Computed values

Kwant, on bands from HSE06 with spin-orbit coupling run on As1 In1 Mg1 Se1 in No. 156, donors: 5, acceptors: 5, bias: 0.3 finished: J_tunnel at 0.3 V reverse bias = 5.5 log₁₀ of A/cm², zero-bias tunneling resistance = -5.5 log₁₀ of Ω cm², peak forward tunneling current density = 4.1 log₁₀ of A/cm²
HSE06 run on B1 H2 N1 in No. 26 finished: theoretical Eg (direct) = 5.29 eV
r2SCAN+rVV10 run on Pb3 Rh2 Se3 in No. 148 finished: shear modulus of elasticity = 36 GPa, Young's modulus = 95 GPa
r2SCAN+U run on PbVO3 in P21/m finished: shear modulus of elasticity = 36 GPa, Young's modulus = 88 GPa